Relaxed structures from a DFT study of As on O's site at the threading screw (c-type) dislocation in ZnO (P63mc)

They can include metastable forms and reference structures, such as a clean host or a free molecule. Learned potentials proposed many of the starting structures, and made any amorphous part.

The defect in the dipole's cell (AsO335Zn336, charge +1), relaxed in r2SCAN:
672
Lattice="17.7143 -19.567 2.6031 20.9673 19.567 -2.603 0 0 10.4225" pbc="T T T"
O 27.654 12.118 -1.493
O 16.506 14.839 -1.452
O 18.063 12.086 -1.423
O 21.239 12.126 -1.285
O 24.447 12.139 -1.309
O 19.635 14.958 -1.198
Zn 14.749 10.231 -1.069
O 22.849 14.955 -1.134
Zn 16.382 7.473 -0.858
Zn 27.701 10.241 -0.907
Zn 16.398 12.961 -0.885
O 21.236 17.77 -0.897
Zn 18.003 10.222 -0.805
Zn 19.596 7.434 -0.667
Zn 26.054 7.468 -0.75
Zn 21.219 10.249 -0.685
Zn 24.452 10.262 -0.716
Zn 26.093 13.045 -0.717
Zn 19.611 13.054 -0.676
Zn 17.97 4.648 -0.574
Zn 22.828 7.455 -0.627
Zn 22.844 13.053 -0.616
Zn 17.985 15.857 -0.607
Zn 21.203 4.658 -0.457
Zn 24.44 4.666 -0.486
Zn 21.232 15.846 -0.45
Zn 19.599 1.878 -0.218
Zn 22.823 1.88 -0.183
O 5.13 4.657 -0.136
Zn 33.956 0.847 0.018
Zn 1.873 0.905 0.049
Zn 5.114 0.894 0.065
Zn 37.294 0.891 0.062
O 8.301 4.777 0.068
Zn 14.591 -0.893 0.184
Zn 24.433 -0.889 0.186
Zn 8.31 0.847 0.171
O 9.762 2.13 0.157
O 34.066 4.706 0.168
O 29.186 -2.076 0.313
Zn 27.646 -0.851 0.383
O 9.988 7.458 0.412
Zn 16.343 -3.668 0.52
Zn 6.727 3.664 0.477
Zn 26.041 -3.663 0.607
O 11.642 4.644 0.595
O 11.59 10.256 0.569
O 30.958 -4.647 0.723
Zn 11.529 1.535 0.743
O 30.738 4.628 0.732
Zn 8.277 6.576 0.845
O 13.207 7.46 0.781
Zn 13.13 -3.595 0.855
Zn 9.822 3.923 0.913
O 29.202 7.463 0.935
O 14.803 10.259 0.91
Zn 27.609 -6.557 0.967
O 8.283 -4.622 1.079
Zn 29.156 -3.89 1.079
Zn 30.899 -1.637 1.097
O 13.435 1.989 1.074
Zn 32.545 4.217 1.135
O 14.821 4.689 1.136
O 16.415 7.458 1.119
O 27.622 10.251 1.071
O 16.416 13.056 1.089
Zn 11.567 -6.504 1.242
O 32.802 -2.037 1.178
O 9.956 -1.723 1.187
O 27.572 4.668 1.242
Zn 11.531 6.519 1.212
O 25.99 7.467 1.225
O 18.018 10.255 1.171
Zn 30.86 -6.54 1.341
O 19.599 7.428 1.311
O 21.21 10.268 1.293
O 24.411 10.286 1.261
O 19.617 13.095 1.302
O 26.037 13.095 1.265
Zn 9.953 -9.33 1.39
O 5.105 -4.616 1.384
O 17.976 4.603 1.405
Zn 30.855 6.549 1.379
O 22.803 7.449 1.352
Zn 13.131 9.327 1.383
O 22.821 13.094 1.361
O 18.008 15.914 1.373
Zn 9.975 -3.698 1.498
O 21.189 4.616 1.522
O 24.403 4.63 1.495
Zn 14.74 12.12 1.536
O 21.224 15.9 1.528
Zn 8.353 -6.515 1.61
O 6.715 -1.814 1.557
O 35.731 -1.761 1.608
O 29.007 1.832 1.567
Zn 29.29 9.335 1.557
Zn 32.544 -3.912 1.688
O 3.503 -1.807 1.704
O 16.335 1.761 1.667
O 25.948 1.82 1.725
Zn 13.135 3.818 1.652
Zn 14.743 6.577 1.652
Zn 16.362 9.335 1.697
Zn 27.662 12.093 1.748
O 19.563 1.803 1.763
O 22.781 1.813 1.798
Zn 29.235 3.775 1.771
Zn 27.645 6.563 1.763
Zn 26.043 9.34 1.816
Zn 17.993 12.11 1.814
Zn 16.379 14.892 1.79
Zn 17.959 6.51 1.905
Zn 19.595 9.309 1.886
Zn 22.822 9.332 1.93
Zn 21.211 12.125 1.946
Zn 24.446 12.138 1.925
Zn 6.762 -3.742 1.988
O 1.878 0.987 2.03
O 37.289 1.011 2.039
Zn 16.318 3.713 1.997
Zn 21.197 6.522 2.023
Zn 24.426 6.537 1.986
Zn 19.592 14.925 2.028
Zn 3.511 -3.731 2.143
O 17.918 -1 2.091
O 21.191 -0.983 2.102
O 5.138 0.985 2.052
O 33.936 1.14 2.072
Zn 26.046 3.752 2.122
Zn 22.834 14.919 2.099
O 14.558 -1.056 2.216
O 24.452 -0.984 2.174
Zn 34.065 -0.877 2.203
Zn 11.066 -0.656 2.244
Zn 30.537 0.704 2.165
O 8.355 1.008 2.171
Zn 19.561 3.729 2.193
Zn 22.802 3.737 2.23
Zn 8.267 -0.929 2.257
Zn 14.611 0.954 2.288
Zn 21.217 17.696 2.341
O 19.589 -14.911 2.404
O 19.576 -3.755 2.374
O 22.829 -3.752 2.414
Zn 5.129 -0.956 2.411
O 27.688 -1.011 2.375
Zn 1.892 -0.944 2.444
Zn 37.335 -0.934 2.418
O 16.316 -14.919 2.498
O 16.32 -3.761 2.498
Zn 17.935 0.939 2.465
Zn 21.165 0.946 2.519
Zn 27.489 0.936 2.484
Zn 24.373 0.955 2.547
O 6.752 3.755 2.468
O 17.972 -12.131 2.609
O 21.216 -12.116 2.581
O 19.593 -9.324 2.628
O 17.97 -6.528 2.606
O 21.207 -6.527 2.559
O 26.077 -3.751 2.594
O 24.428 -12.073 2.707
O 16.365 -9.332 2.743
O 22.824 -9.302 2.667
O 24.457 -6.527 2.672
O 11.538 1.108 2.682
O 14.754 -12.092 2.796
O 14.724 -6.584 2.812
O 13.079 -3.809 2.841
Zn 19.554 -1.834 2.813
Zn 3.507 1.831 2.767
Zn 35.679 1.841 2.807
O 8.344 6.564 2.821
O 26.074 -9.323 2.862
O 27.681 -6.54 2.944
Zn 16.285 -1.814 2.852
Zn 22.8 -1.832 2.856
Zn 6.721 1.825 2.889
O 9.946 3.845 2.864
Zn 17.98 -15.882 2.969
Zn 21.212 -15.886 2.96
O 13.099 -9.336 3.019
O 29.278 -3.786 3.04
Zn 26.017 -1.83 3.021
O 30.907 -1.104 3.001
O 32.47 3.955 3.002
O 9.977 9.311 3.017
Zn 14.751 -15.914 3.133
Zn 17.971 -4.623 3.123
Zn 21.191 -4.627 3.077
Zn 5.105 4.634 3.086
Zn 19.607 -13.085 3.158
Zn 22.816 -13.083 3.211
O 11.464 -12.149 3.159
Zn 19.597 -7.445 3.225
O 11.492 -6.519 3.221
Zn 24.412 -4.629 3.185
Zn 9.816 1.914 3.198
O 11.592 6.489 3.194
Zn 16.392 -13.092 3.267
Zn 18.003 -10.277 3.287
Zn 21.208 -10.262 3.253
Zn 16.4 -7.455 3.345
Zn 22.806 -7.429 3.263
O 30.915 -6.509 3.319
Zn 14.774 -4.682 3.314
Zn 32.631 2.025 3.309
Zn 24.402 -10.23 3.381
O 9.883 -9.324 3.369
Zn 13.195 -1.945 3.403
Zn 29.163 -1.86 3.411
Zn 8.251 4.678 3.376
O 30.839 6.532 3.354
O 13.194 9.281 3.363
Zn 13.212 -12.983 3.543
Zn 14.79 -10.233 3.482
Zn 26.01 -7.453 3.457
Zn 27.575 -4.663 3.501
O 9.771 -3.845 3.467
Zn 34.236 4.723 3.49
O 29.244 9.322 3.536
O 14.808 12.086 3.516
Zn 27.634 -10.246 3.642
Zn 13.167 -7.459 3.644
O 8.254 -6.553 3.59
O 32.527 -3.719 3.645
O 13.131 3.573 3.62
O 14.779 6.447 3.627
Zn 9.918 7.438 3.631
O 29.097 3.945 3.721
O 27.583 6.6 3.739
O 16.405 9.272 3.675
O 27.631 12.114 3.726
Zn 11.552 -10.267 3.806
Zn 29.235 -7.444 3.769
Zn 11.547 -4.63 3.811
O 30.725 1.603 3.819
Zn 11.469 4.633 3.849
O 26.01 9.349 3.792
Zn 11.526 10.235 3.805
O 18.043 12.08 3.79
O 16.468 14.862 3.763
O 17.993 6.453 3.883
O 19.624 9.275 3.862
O 22.823 9.307 3.909
O 21.233 12.121 3.925
O 24.437 12.155 3.902
Zn 9.952 -7.459 4.012
Zn 30.812 -4.653 3.953
O 6.686 -3.648 3.977
O 11.35 -1.384 3.959
O 16.362 3.635 3.975
Zn 30.89 4.67 4.012
O 21.209 6.474 4
O 24.409 6.489 3.966
Zn 13.113 7.426 4.032
O 19.633 14.937 4.009
O 3.471 -3.669 4.122
O 26.007 3.671 4.114
Zn 14.743 10.217 4.143
O 22.846 14.961 4.078
Zn 32.395 -1.838 4.22
O 8.19 -0.793 4.237
O 34.086 -0.79 4.198
O 19.581 3.669 4.171
O 22.798 3.674 4.209
Zn 29.294 7.466 4.174
Zn 9.562 -2.148 4.335
O 14.599 0.833 4.286
Zn 12.749 1.717 4.347
Zn 14.675 4.597 4.328
Zn 16.339 7.417 4.349
Zn 27.68 10.243 4.316
Zn 16.378 12.978 4.311
O 21.22 17.762 4.32
Zn 8.276 -4.764 4.362
O 1.867 -0.882 4.422
O 5.071 -0.874 4.39
O 37.322 -0.876 4.393
O 17.927 0.884 4.441
Zn 17.98 10.21 4.402
O 27.528 0.828 4.461
O 21.178 0.891 4.498
O 24.395 0.886 4.526
Zn 28.906 2.181 4.466
Zn 27.55 4.826 4.532
Zn 19.572 7.427 4.542
Zn 26.006 7.517 4.473
Zn 21.204 10.246 4.527
Zn 24.427 10.284 4.499
Zn 19.6 13.037 4.533
Zn 26.081 13.063 4.498
Zn 5.106 -4.647 4.612
Zn 17.923 4.63 4.64
Zn 22.805 7.459 4.587
Zn 22.831 13.06 4.597
Zn 17.982 15.819 4.609
O 3.55 1.885 4.747
Zn 24.407 4.67 4.719
O 16.349 -1.879 4.84
O 19.597 -1.875 4.794
O 22.858 -1.874 4.838
Zn 35.659 -1.861 4.793
Zn 16.227 1.847 4.797
O 35.788 1.92 4.782
Zn 21.178 4.654 4.753
Zn 21.222 15.839 4.762
O 17.967 -15.799 4.948
O 21.22 -15.811 4.94
Zn 3.481 -1.875 4.945
Zn 6.685 -1.869 4.881
O 6.839 1.867 4.873
O 26.142 -1.865 5.009
Zn 19.536 1.872 4.987
Zn 22.778 1.885 5.041
Zn 25.981 1.911 5.033
O 14.705 -15.767 5.107
O 19.605 -13.031 5.137
O 17.969 -4.646 5.102
O 21.224 -4.645 5.057
O 10.17 1.882 5.129
O 5.169 4.654 5.069
O 16.355 -13.023 5.245
O 22.839 -13.026 5.191
O 21.223 -10.231 5.232
O 19.602 -7.439 5.204
O 22.847 -7.426 5.242
O 24.486 -4.642 5.168
O 17.992 -10.252 5.265
O 16.387 -7.478 5.321
O 14.792 -4.775 5.293
Zn 17.974 -0.893 5.315
Zn 21.213 -0.899 5.334
Zn 1.924 0.906 5.262
Zn 5.171 0.895 5.282
Zn 34.231 0.865 5.33
Zn 37.388 0.897 5.269
O 32.832 2.209 5.264
O 8.418 4.655 5.346
Zn 17.974 -17.727 5.366
O 24.452 -10.221 5.357
O 26.081 -7.449 5.434
O 13.325 -2.132 5.378
O 29.395 -1.899 5.416
Zn 24.458 -0.888 5.406
Zn 14.776 -0.848 5.398
Zn 8.512 0.885 5.375
O 34.178 4.803 5.442
O 13.134 -12.974 5.513
O 14.741 -10.216 5.459
O 27.709 -4.665 5.477
Zn 19.604 -14.936 5.638
O 13.103 -7.457 5.627
Zn 19.599 -3.675 5.611
Zn 22.829 -3.679 5.648
Zn 27.71 -0.831 5.585
O 10.006 7.454 5.611
Zn 16.387 -14.935 5.734
O 29.309 -7.473 5.749
Zn 16.364 -3.664 5.711
Zn 31.037 1.488 5.715
Zn 6.753 3.663 5.71
Zn 18.009 -12.13 5.846
Zn 21.212 -12.114 5.815
O 11.498 -10.255 5.784
Zn 18 -6.475 5.835
Zn 21.211 -6.476 5.796
O 11.446 -4.647 5.808
Zn 26.045 -3.661 5.848
O 11.636 4.644 5.821
O 11.595 10.26 5.784
Zn 19.609 -9.296 5.862
Zn 22.812 -9.282 5.907
Zn 24.433 -6.475 5.911
O 30.916 -4.695 5.93
Zn 14.816 -12.086 6.042
Zn 24.399 -12.095 5.957
Zn 16.418 -9.322 5.985
O 9.881 -7.462 5.995
Zn 11.554 -1.547 5.954
O 30.85 4.66 5.999
Zn 8.336 6.494 6.04
O 13.197 7.442 6.007
Zn 26.031 -9.309 6.098
Zn 14.815 -6.577 6.064
Zn 13.266 -3.925 6.133
Zn 9.963 3.582 6.056
O 14.801 10.248 6.12
Zn 27.641 -6.515 6.176
Zn 29.234 -3.717 6.246
Zn 32.649 3.893 6.224
O 29.243 7.468 6.159
Zn 13.17 -9.32 6.25
O 8.26 -4.693 6.337
O 9.648 -1.994 6.278
O 32.554 -1.967 6.275
O 14.804 4.606 6.3
O 16.401 7.43 6.325
O 27.645 10.285 6.295
O 16.435 13.014 6.287
Zn 11.567 -12.123 6.383
Zn 11.556 -6.521 6.425
Zn 30.807 -1.142 6.431
O 13.13 1.708 6.415
O 29.159 1.98 6.429
Zn 11.518 6.493 6.45
O 26.007 7.484 6.448
O 18.021 10.229 6.377
O 27.598 4.705 6.499
O 19.607 7.42 6.52
O 21.22 10.261 6.505
O 24.422 10.292 6.476
O 19.63 13.076 6.513
O 26.056 13.109 6.477
Zn 9.957 -9.326 6.601
Zn 30.844 -6.555 6.568
O 5.1 -4.599 6.591
O 17.983 4.606 6.623
Zn 30.921 6.546 6.593
O 22.817 7.443 6.565
Zn 13.132 9.312 6.593
O 22.834 13.094 6.574
O 18.043 15.887 6.596
Zn 13.11 3.684 6.717
O 21.21 4.61 6.733
O 24.431 4.618 6.699
Zn 14.746 12.108 6.742
O 21.245 15.896 6.741
Zn 32.477 -3.846 6.782
O 35.695 -1.828 6.776
O 16.375 1.804 6.794
Zn 14.732 6.501 6.824
Zn 29.308 9.347 6.767
Zn 8.34 -6.579 6.859
Zn 9.946 -3.824 6.858
O 3.502 -1.799 6.926
O 6.741 -1.764 6.854
Zn 16.358 9.309 6.898
O 19.594 1.804 6.969
O 22.845 1.806 7.02
O 26.111 1.794 7.003
Zn 29.29 3.823 6.962
Zn 27.672 6.605 6.996
Zn 26.062 9.365 7.033
Zn 18.01 12.08 7.024
Zn 16.432 14.827 6.994
Zn 17.96 6.515 7.114
Zn 19.604 9.301 7.096
Zn 22.835 9.328 7.142
Zn 24.467 12.148 7.136
Zn 6.76 -3.715 7.188
O 31.356 0.433 7.206
O 1.917 0.985 7.243
Zn 16.322 3.734 7.219
Zn 21.207 6.518 7.233
Zn 24.444 6.531 7.195
Zn 21.229 12.117 7.159
Zn 19.627 14.9 7.245
O 18.02 -17.669 7.343
O 17.964 -0.989 7.303
O 21.238 -0.98 7.315
O 34.245 0.928 7.295
O 5.179 0.998 7.265
O 37.369 0.982 7.252
Zn 26.076 3.748 7.343
Zn 22.861 14.922 7.309
Zn 3.507 -3.724 7.362
O 14.737 -1.021 7.399
O 24.527 -0.982 7.387
Zn 33.988 -1.017 7.364
O 8.537 1.051 7.407
Zn 19.575 3.731 7.398
Zn 22.826 3.735 7.447
Zn 8.461 -0.955 7.481
Zn 12.026 0.631 7.465
Zn 14.823 0.917 7.487
Zn 21.257 17.698 7.543
O 19.621 -14.905 7.617
O 19.605 -3.748 7.59
O 22.864 -3.744 7.626
O 27.901 -0.964 7.593
Zn 37.282 -0.961 7.603
Zn 5.131 -0.941 7.637
Zn 27.864 1.045 7.629
O 16.364 -14.899 7.713
O 16.345 -3.758 7.701
Zn 1.877 -0.946 7.654
Zn 17.961 0.953 7.66
Zn 21.207 0.951 7.725
Zn 24.474 0.961 7.75
O 6.771 3.757 7.687
O 17.989 -12.122 7.824
O 21.239 -12.116 7.794
O 19.608 -9.323 7.841
O 17.986 -6.529 7.815
O 21.228 -6.525 7.774
O 26.131 -3.706 7.823
O 24.476 -12.109 7.932
O 22.849 -9.308 7.884
O 24.479 -6.507 7.888
O 11.547 -1.132 7.9
O 14.77 -12.059 8.016
O 16.38 -9.321 7.96
O 14.75 -6.568 8.04
Zn 19.599 -1.824 8.029
Zn 3.543 1.837 7.976
Zn 6.808 1.81 8.037
O 10.011 3.796 8.044
O 8.362 6.574 8.014
O 26.091 -9.309 8.075
O 13.145 -3.856 8.084
Zn 16.374 -1.827 8.126
Zn 22.862 -1.82 8.065
Zn 32.596 1.622 8.094
Zn 35.789 1.793 8.086
Zn 18.01 -15.879 8.185
Zn 21.242 -15.882 8.171
O 13.11 -9.312 8.231
O 27.717 -6.496 8.151
O 29.393 -3.631 8.226
Zn 26.157 -1.761 8.199
O 32.472 3.6 8.212
Zn 14.796 -15.912 8.349
Zn 18 -4.624 8.324
Zn 21.225 -4.621 8.288
Zn 5.124 4.627 8.307
Zn 19.622 -13.079 8.372
Zn 22.837 -13.086 8.427
O 11.489 -12.098 8.369
Zn 19.615 -7.442 8.436
O 11.494 -6.497 8.408
Zn 24.463 -4.602 8.401
Zn 13.274 -1.925 8.426
O 11.592 6.506 8.43
Zn 16.397 -13.077 8.475
Zn 18.016 -10.271 8.504
Zn 21.225 -10.26 8.466
Zn 22.833 -7.427 8.472
O 30.92 -6.494 8.55
Zn 8.317 4.673 8.512
Zn 24.433 -10.251 8.586
O 9.89 -9.289 8.584
Zn 16.423 -7.451 8.573
Zn 14.842 -4.681 8.6
Zn 9.898 1.935 8.607
Zn 34.155 4.592 8.601
O 30.851 6.417 8.579
O 13.198 9.305 8.572
Zn 14.799 -10.212 8.701
Zn 26.044 -7.429 8.657
Zn 27.682 -4.595 8.664
O 13.315 3.83 8.686
O 29.256 9.282 8.746
O 14.821 12.1 8.722
Zn 13.215 -12.952 8.788
Zn 13.172 -7.437 8.847
O 8.305 -6.458 8.834
O 32.598 -3.774 8.78
O 9.952 -3.587 8.826
Zn 29.333 -1.739 8.787
O 14.83 6.54 8.805
Zn 27.64 -10.257 8.853
Zn 9.917 7.445 8.852
O 16.423 9.312 8.878
Zn 11.56 -10.234 9.023
Zn 29.241 -7.44 8.987
O 29.181 3.622 8.962
Zn 11.539 4.619 9.021
O 27.629 6.502 8.968
O 26.037 9.317 9.007
Zn 11.528 10.245 9.013
Zn 11.618 -4.638 9.062
Zn 30.932 4.523 9.139
O 18.011 6.469 9.095
O 19.638 9.279 9.074
O 22.835 9.305 9.12
Zn 9.972 -7.431 9.246
Zn 30.858 -4.629 9.153
O 6.722 -3.641 9.166
O 11.738 1.362 9.177
O 16.399 3.64 9.208
O 21.225 6.476 9.21
O 24.427 6.482 9.172
Zn 13.132 7.446 9.222
O 3.501 -3.669 9.339
O 26.02 3.664 9.319
O 34.257 -0.861 9.38
O 19.61 3.67 9.376
O 22.821 3.676 9.423
Zn 29.32 7.422 9.376
Zn 8.403 -4.606 9.53
Zn 10.317 -1.726 9.542
O 31.145 -0.941 9.483
O 8.479 -0.835 9.479
O 14.901 0.783 9.466
Zn 6.74 -7.42 9.557
Zn 32.8 -2.073 9.62
O 1.908 -0.884 9.633
O 5.157 -0.883 9.614
O 37.374 -0.866 9.588
O 18.016 0.871 9.639
Zn 13.525 2.135 9.554
Zn 14.804 4.755 9.585
O 27.673 0.837 9.655
O 21.217 0.886 9.702
O 24.434 0.879 9.724
Zn 27.665 4.68 9.69
Zn 5.153 -4.629 9.825
O 19.565 -1.876 10.01
O 22.834 -1.876 10.046
Zn 35.775 -1.894 10.046
Zn 6.85 -1.85 9.983
O 3.498 1.883 9.957
O 6.743 1.881 10.025
Zn 29.258 1.922 9.976
Zn 3.539 -1.867 10.145
O 16.268 -1.87 10.11
Zn 16.399 1.865 10.118
O 35.588 1.867 10.076
O 17.983 -15.806 10.166
O 21.235 -15.805 10.15
O 26.096 -1.864 10.184
As 31.41 0.778 10.161
Zn 26.067 1.878 10.159
O 14.737 -15.832 10.337
O 19.6 -13.025 10.349
O 17.937 -4.645 10.306
O 21.205 -4.646 10.267
O 22.839 -13.032 10.404
O 21.213 -10.231 10.443
O 19.582 -7.436 10.416
O 24.467 -4.644 10.38
O 12.941 -1.893 10.356
O 16.35 -13.032 10.456
O 17.971 -10.24 10.482
O 16.34 -7.446 10.548
O 22.833 -7.428 10.45
Zn 17.932 -0.898 10.53
Zn 21.192 -0.903 10.541
Zn 18.02 -17.734 10.586
O 24.443 -10.229 10.561
O 26.058 -7.472 10.634
O 14.68 -4.662 10.57
O 27.656 -4.735 10.634
O 14.723 -10.24 10.678
Zn 19.617 -14.931 10.846
O 13.109 -13.059 10.762
O 27.693 -10.249 10.833
O 13.083 -7.464 10.827
Zn 19.578 -3.681 10.817
Zn 16.393 -14.939 10.936
Zn 22.814 -3.681 10.855
Zn 21.213 -12.115 11.025
O 11.49 -10.288 11.004
O 29.313 -7.457 10.968
Zn 21.199 -6.479 11.004
O 11.456 -4.656 11.034
Zn 17.999 -12.124 11.053
Zn 19.598 -9.296 11.073
Zn 22.808 -9.286 11.111
Zn 17.981 -6.474 11.051
Zn 24.424 -6.479 11.113
Zn 14.791 -12.121 11.242
Zn 24.409 -12.107 11.152
Zn 16.388 -9.305 11.191
O 9.89 -7.462 11.221
Zn 26.019 -9.325 11.305
Zn 14.755 -6.502 11.26
Zn 13.157 -9.322 11.461
Zn 11.55 -12.16 11.595
O 17.944 -17.682 12.568
